First-principles data

At the DFT (LDA) level, antipolar orthorhombic (Pbca) Hf0.5Zr0.5O2 doped with 6.25 cat.% Y, charge-compensated by oxygen vacancies on 1.56% of the O sites (clamped to the polar phase's (111) plane at 0% biaxial strain, in its own lowest orientation, one quasi-random Hf15Zr15Y2O63 cell) (remark: not checked against measurements) shows a ΔE vs. polar Pca21 film of -11.8 meV per formula unit.

At the DFT-r2SCAN level, HfO2 in the polar orthorhombic Pca2_1 phase (clamped to the polar phase's (111) plane at -2% biaxial strain, in its own lowest orientation) (remark: not checked against measurements) shows a ΔE vs. polar Pca21 film of 0.0 meV per formula unit.

At the r2SCAN+rVV10 level, HfO2 in the tetragonal P42/nmc structure with Ba replacing 3.12% of the cations, charge-balanced by vacancies on 1.56% of the O sites (clamped to the polar phase's (111) plane at +2% biaxial strain, in its own lowest orientation, one quasi-random Hf31BaO63 cell) (remark: this method missed its lab check; the tetragonal cell is distorted, and is tetragonal only on average) shows a ΔE vs. polar Pca21 film of 42.5 meV per formula unit.

At the DFT (LDA) level, the P21/c monoclinic phase of Hf0.5Zr0.5O2 with Mg dopants at 3.12% of cation sites and charge-neutralizing O vacancies at 1.56% of sites (clamped to the polar phase's (111) plane at 0% biaxial strain, in its own lowest orientation, one quasi-random Zr16Hf15MgO63 cell) (remark: not checked against measurements; the monoclinic phase is strongly distorted) shows a ΔE vs. polar Pca21 film of 57.9 meV per formula unit.